compound	case	functional	remark	binding energy with respect to atomic H (positive = exothermic binding), q = -1 → -1 [eV]
O-site C with added H close to the a-Al2O3/a-InGa3Zn2O8 interface	1.0 Å into the amorphous InGa3Zn2O8 from interface 1	HSE06 hybrid DFT	one site in one model; not checked against measurements	4.27